Calculated properties

InGaZnO4 (amorphous), O atom (neighbours Ga at 1.96 Å (which has 3 O), Ga at 2.00 Å (5 O), Zn at 2.04 Å (4 O), In at 2.30 Å (5 O); 2.87 Å from the defect) at an O vacancy (charge +1; the missing O was bonded to 1 In, 2 Ga and 1 Zn; nearest metals Ga at 2.0 Å, In at 2.4 Å, Ga at 2.5 Å, Ga at 2.8 Å and Zn at 2.9 Å) by LAK on r²SCAN geometries (remark: a learned potential made the glass; it may ionize in a larger cell; this form is never the stable one in HSE06) -> s contribution to the local spin moment in the PAW sphere 0.010 electrons, p component of the local spin magnetization in the PAW sphere 0.052 electrons
amorphous indium gallium zinc oxide with an atomic ratio of In:Ga:Zn = 3:1:1, In atom (neighbours O at 2.04, 2.21, 2.21, 2.23 and 2.29 Å; H at 1.90 Å; nearest metal In at 3.02 Å; 1.9 Å from the defect) at an O vacancy holding one H (charge 0; as H on metal; the missing O was bonded to 3 In; nearest metals In at 1.9 Å, In at 2.1 Å, In at 2.5 Å, Zn at 2.6 Å and In at 3.6 Å) by LAK on r²SCAN geometries (remark: a learned potential made the glass; this form is never the stable one in HSE06) -> s contribution to the local spin moment in the PAW sphere 0.006 electrons, p component of the local spin magnetization in the PAW sphere 0.009 electrons, net spin of d character in the atom's projector augmented-wave sphere 0.003 electrons
amorphous indium gallium zinc oxide with an atomic ratio of In:Ga:Zn = 1:3:6, O atom (neighbours Ga at 1.79 Å (which has 3 O), Zn at 1.91 Å (4 O), Zn at 1.94 Å (4 O); 3.23 Å from the defect) at an O vacancy (charge +1; the missing O was bonded to 1 Ga and 2 Zn; nearest metals Ga at 1.6 Å, Zn at 1.7 Å, Zn at 2.6 Å, Ga at 3.0 Å and Zn at 3.7 Å) by DFT (r2SCAN) (remark: a learned potential made the glass; this form is never the stable one in HSE06) -> s contribution to the local spin moment in the PAW sphere 0.003 electrons, p component of the local spin magnetization in the PAW sphere 0.067 electrons
indium zinc oxide (amorphous, 1 In per 1 Zn), In atom (neighbours O at 2.04, 2.16, 2.31 and 2.41 Å; nearest metal Zn at 3.22 Å; 1.83 Å from the defect) with the most spin in its sphere at an O vacancy (charge +1; the missing O was bonded to 1 In and 3 Zn; nearest metals In at 1.8 Å, Zn at 1.9 Å, Zn at 2.2 Å, Zn at 2.6 Å and Zn at 3.3 Å) by LAK on r²SCAN geometries (remark: a learned potential made the glass; it may ionize in a larger cell; this form is never the stable one in HSE06) -> s contribution to the local spin moment in the PAW sphere 0.127 electrons, p component of the local spin magnetization in the PAW sphere 0.082 electrons, net spin of d character in the atom's projector augmented-wave sphere -0.002 electrons
amorphous indium gallium zinc oxide with an atomic ratio of In:Ga:Zn = 1:3:2, Ga atom (neighbours O at 1.83, 1.86, 1.88 and 1.93 Å; nearest metal Zn at 2.79 Å; 3.61 Å from the defect) at interstitial H (charge 0; as H on metal; nearest metals Zn at 1.7 Å, Ga at 2.8 Å, Ga at 2.8 Å, Zn at 3.0 Å and Zn at 3.1 Å) by DFT (r2SCAN) (remark: a learned potential made the glass; the structure isn't a minimum in HSE06; this form is never the stable one in HSE06) -> s contribution to the local spin moment in the PAW sphere -0.002 electrons, p component of the local spin magnetization in the PAW sphere -0.001 electrons, net spin of d character in the atom's projector augmented-wave sphere 0.001 electrons
amorphous In-Ga-Zn oxide (In:Ga:Zn = 1:4:1), O atom (neighbours Ga at 1.81 Å (which has 4 O), Zn at 1.92 Å (4 O), Zn at 1.98 Å (5 O); 2.43 Å from the defect) at interstitial H (charge 0; as H on metal; nearest metals Zn at 1.7 Å, Zn at 1.8 Å, Ga at 2.9 Å, Ga at 3.0 Å and In at 3.1 Å) by HSE06 on r²SCAN geometries (remark: a learned potential made the glass; the structure isn't a minimum in HSE06; this form is never the stable one in HSE06) -> s contribution to the local spin moment in the PAW sphere 0.005 electrons, p component of the local spin magnetization in the PAW sphere 0.107 electrons
indium zinc oxide (amorphous, 1 In per 2 Zn), In atom (neighbours O at 2.06, 2.23, 2.23, 2.25, 2.26 and 2.38 Å; nearest metal Zn at 3.00 Å; 2.68 Å from the defect) at interstitial H (charge 0; as H on metal; nearest metals Zn at 1.7 Å, Zn at 1.8 Å, In at 2.3 Å, In at 2.7 Å and Zn at 3.5 Å) by LAK on r²SCAN geometries (remark: a learned potential made the glass; this form is never the stable one in HSE06) -> s contribution to the local spin moment in the PAW sphere -0.002 electrons, p component of the local spin magnetization in the PAW sphere -0.002 electrons, net spin of d character in the atom's projector augmented-wave sphere -0.001 electrons
amorphous indium gallium zinc oxide with an atomic ratio of In:Ga:Zn = 2:3:1, O atom (neighbours Ga at 1.87 Å (which has 4 O), Ga at 1.88 Å (4 O), Zn at 2.03 Å (4 O); 2.4 Å from the defect) at interstitial H (charge 0; as H on metal; nearest metals Zn at 1.8 Å, Ga at 2.2 Å, In at 2.5 Å, Ga at 3.2 Å and Ga at 3.4 Å) by DFT (r2SCAN) (remark: a learned potential made the glass; the structure isn't a minimum in HSE06; this form is never the stable one in HSE06) -> s contribution to the local spin moment in the PAW sphere 0.003 electrons, p component of the local spin magnetization in the PAW sphere 0.045 electrons
amorphous indium gallium zinc oxide with an atomic ratio of In:Ga:Zn = 3:1:2, In atom (neighbours O at 2.12, 2.16, 2.19, 2.19, 2.32 and 2.37 Å; nearest metal Zn at 2.97 Å; 5.64 Å from the defect) at an O vacancy (charge +1; the missing O was bonded to 1 In, 1 Ga and 2 Zn; nearest metals Ga at 1.9 Å, Zn at 2.0 Å, Zn at 2.4 Å, In at 2.6 Å and In at 3.4 Å) by LAK on r²SCAN geometries (remark: a learned potential made the glass; this form is never the stable one in HSE06) -> s contribution to the local spin moment in the PAW sphere 0.002 electrons, p component of the local spin magnetization in the PAW sphere 0.001 electrons, net spin of d character in the atom's projector augmented-wave sphere 0.001 electrons
gallium zinc oxide (amorphous, 1 Ga per 2 Zn), Zn atom (neighbours O at 1.96, 1.98, 2.00 and 2.21 Å; nearest metal Ga at 2.88 Å; 2.46 Å from the defect) at an O vacancy (charge +1; the missing O was bonded to 2 Ga and 1 Zn; nearest metals Ga at 1.7 Å, Zn at 1.9 Å, Zn at 2.5 Å, Ga at 3.2 Å and Zn at 3.6 Å) by HSE06 on r²SCAN geometries (remark: a learned potential made the glass; this form is never the stable one in HSE06) -> s contribution to the local spin moment in the PAW sphere 0.003 electrons, p component of the local spin magnetization in the PAW sphere 0.004 electrons, net spin of d character in the atom's projector augmented-wave sphere 0.004 electrons
amorphous indium gallium zinc oxide with an atomic ratio of In:Ga:Zn = 1:1:4, O atom (neighbours Zn at 1.89 Å (which has 3 O), Zn at 1.95 Å (4 O), Zn at 1.99 Å (4 O), Zn at 2.19 Å (4 O); 2.89 Å from the defect) at an O vacancy holding one H (charge 0; as H on metal; the missing O was bonded to 4 Zn; nearest metals Zn at 1.5 Å, Zn at 2.3 Å, Zn at 2.9 Å, Zn at 3.1 Å and Zn at 3.2 Å) by LAK on r²SCAN geometries (remark: a learned potential made the glass; it may ionize in a larger cell; this form is never the stable one in HSE06) -> s contribution to the local spin moment in the PAW sphere 0.005 electrons, p component of the local spin magnetization in the PAW sphere 0.043 electrons
amorphous indium gallium zinc oxide with an atomic ratio of In:Ga:Zn = 1:2:1, In atom (neighbours O at 2.07, 2.14, 2.14, 2.21 and 2.31 Å; nearest metal Ga at 2.96 Å; 5.26 Å from the defect) at an O vacancy (charge +1; the missing O was bonded to 1 In, 2 Ga and 1 Zn; nearest metals Ga at 1.8 Å, In at 1.9 Å, Ga at 2.1 Å, Zn at 2.5 Å and Zn at 3.5 Å) by HSE06 on r²SCAN geometries (remark: a learned potential made the glass; this form is never the stable one in HSE06) -> s contribution to the local spin moment in the PAW sphere 0.004 electrons, p component of the local spin magnetization in the PAW sphere 0.002 electrons, net spin of d character in the atom's projector augmented-wave sphere 0.001 electrons
indium zinc oxide (amorphous, 2 In per 1 Zn), In atom (neighbours O at 2.02, 2.04, 2.29, 2.30 and 2.31 Å; nearest metal Zn at 3.11 Å; 5.12 Å from the defect) at an O vacancy holding one H (charge 0; as H on metal; the missing O was bonded to 3 In; nearest metals In at 1.7 Å, Zn at 2.4 Å, In at 2.5 Å, Zn at 2.5 Å and Zn at 3.2 Å) by HSE06 on r²SCAN geometries (remark: a learned potential made the glass; the structure isn't a minimum in HSE06; it may ionize in a larger cell; this form is never the stable one in HSE06) -> s contribution to the local spin moment in the PAW sphere 0.001 electrons, p component of the local spin magnetization in the PAW sphere 0.000 electrons, net spin of d character in the atom's projector augmented-wave sphere 0.000 electrons
amorphous indium gallium zinc oxide with an atomic ratio of In:Ga:Zn = 3:2:1, O atom (neighbours Ga at 1.85 Å (which has 3 O), Zn at 1.92 Å (4 O), In at 2.13 Å (5 O); 3.26 Å from the defect) at an O vacancy holding two H (charge +1; as H2; the missing O was bonded to 2 In, 1 Ga and 1 Zn; nearest metals Ga at 2.0 Å, Zn at 2.6 Å, In at 2.8 Å, In at 3.1 Å and In at 3.6 Å) by DFT (r2SCAN) (remark: a learned potential made the glass; it may ionize in a larger cell; this form is never the stable one in HSE06) -> s contribution to the local spin moment in the PAW sphere 0.011 electrons, p component of the local spin magnetization in the PAW sphere 0.049 electrons
gallium zinc oxide (amorphous, 1 Ga per 1 Zn), Ga atom (neighbours O at 1.78, 1.84 and 1.88 Å; nearest metal Ga at 2.61 Å; 2.3 Å from the defect) at an O vacancy holding one H (charge 0; as H on metal; the missing O was bonded to 3 Ga; nearest metals Ga at 1.8 Å, Ga at 1.9 Å, Ga at 2.3 Å, Zn at 3.1 Å and Zn at 3.2 Å) by LAK on r²SCAN geometries (remark: a learned potential made the glass; this form is never the stable one in HSE06) -> s contribution to the local spin moment in the PAW sphere 0.035 electrons, p component of the local spin magnetization in the PAW sphere 0.069 electrons, net spin of d character in the atom's projector augmented-wave sphere 0.021 electrons
indium zinc oxide (amorphous, 1 In per 5 Zn), Zn atom (neighbours O at 1.95, 1.95, 1.97 and 2.00 Å; nearest metal Zn at 2.77 Å; 2.76 Å from the defect) at interstitial H (charge 0; as H on metal; nearest metals Zn at 1.7 Å, Zn at 1.7 Å, Zn at 2.6 Å, Zn at 2.8 Å and Zn at 2.9 Å) by HSE06 on r²SCAN geometries (remark: a learned potential made the glass; this form is never the stable one in HSE06) -> s contribution to the local spin moment in the PAW sphere -0.001 electrons, p component of the local spin magnetization in the PAW sphere -0.001 electrons, net spin of d character in the atom's projector augmented-wave sphere 0.001 electrons